DFT results

When the band of the Si-Cl stretch of Cl bonded to Si (mixed with the motion of the slab's own bonds; one mode per cell) at the reacting site before the step Cl* + H* → HCl(g) (with one atom from each of two neighbouring top atoms that aren't dimerised (SiH-Cl and SiH-H); each site atom also has an outer H) on otherwise H-covered Si(001)-2×1 (2.4 nm² cell) is calculated with rev-vdW-DF2, the mean length of the stretching bonds is 2.090 Å.
We ran r²SCAN+rVV10 on the band of the antisymmetric C-H stretch of CH3 bonded to C (12 modes per cell) at the reacting site after the step O-H* + Mo(NtBu)2(NMe2)2 → O-Mo(NtBu)2(NMe2)* + HNMe2 on α-cristobalite SiO2(101) with 4.9 single silanols per nm² (1.6 nm² cell) (remark: the product may have lower forms) and found that its mean length of the stretching bonds is 1.093 Å and its Cartesian force constant between the bond's two atoms (along the bond) is 29.9 eV/Å².